{"compound": "Cs2HgI4", "space_group": "P21/m", "method": "DFT (r2SCAN)", "net magnetic moment [μB per atom]": 0.00}
{"compound": "Li4UO5", "space_group": "I4/m", "method": "r2SCAN+U", "net magnetic moment [μB per atom]": 0.00}